With hybrid DFT (HSE06), we obtain for the monoclinic Sr2In2Al(100) surface (C2/m, No. 12) (10.4 Å film) a vacuum work function of 3.1 eV. Calculations on the orthorhombic CaAg2GeF8(010) surface (Cmmm, No. 65) (3.8 Å film) with hybrid DFT (HSE06) yield a calculated direct band gap of 4.341 eV. With PBE0, we obtain for Al on the In site in orthorhombic AgInSTe (I212121, No. 24) (1 in 8) a calculated largest eigenvalue gap in the neighborhood of the Fermi level of 1.897 eV and a calculated energy of the lowest unoccupied state relative to the highest occupied state of 1.897 eV. Calculations on tetragonal MnCoPd3Ni3 (P4mm, No. 99) with PBEsol+DMFT yield a largest screened d-shell local moment in the paramagnetic phase of 3.768 μB and a maximum short-time (τ = 0) d-shell moment of 3.895 μB.